Calculated properties

[DFT-r2SCAN] Na2Zn2AsP (P4mm): mass per unit volume = 4.04 g cm⁻³, energy relative to competing phases = 14 meV per atom, cohesive energy of the solid = 2.43 eV per atom
[DFT-r2SCAN] LiErO2 (I41/amd): mass per unit volume = 6.99 g cm⁻³